Q: What does r2SCAN give for Co in an interstitial position (Coᵢ) in zinc blende BP [F4̄3m] (defect charge +1, spin magnetic moment 2 μB)?
A: The on-site force constant of Co (in any direction) is 12.5 eV/Å².